Simulation summary

We ran r2SCAN meta-GGA on the monoclinic Ba2BiSbO6 (010) surface (12.0 Å slab) and found that its electron affinity is 3.2 eV.
We ran TASK on the (0001) surface of In2Te3 (R-3c) (6.7 Å film) and found that its electron affinity is 4.4 eV.
We ran HSE06 hybrid DFT on the RbMgSbBr6 (11-20) surface (No. 149) (10.6 Å slab) and found that its electron affinity is 3.5 eV.
When the (001) surface plane of cesium aluminum selenide CsAlSe2 (No. 15) (11.1 Å slab) is calculated with PBEsol+D3, the electron affinity is 2.3 eV.
We ran HLE16 on the (100) surface of ScTaCo2Bi2 (Pmn21) (6.4 Å film) and found that its electron affinity is 4.4 eV.
When the (100) surface plane of silver cadmium aluminum oxide AgCd2AlO4 (No. 121) (5.1 Å slab) is calculated with DFT-LDA, the electron affinity is 5.8 eV.
We ran r2SCAN+D3(BJ) on a nanosheet of ZrBrCl (No. 160) (3L) (remark: doubtful) and found that its electron affinity is 3.8 eV.
We ran DFT-LDA on the (11-20) surface of CuGeAsSe (R3m) (7.9 Å film) and found that its electron affinity is 5.0 eV.